compound  space group  functional  remark  total energy with respect to the Pmmn structure [meV/atom]
FeNi3  No. 225  MACE-MPA-0 (machine-learned potential)  -  103.9
Ta2O5  I4/mmm  TPSS  doubtful: it includes the strain energy of another functional's geometry  130.3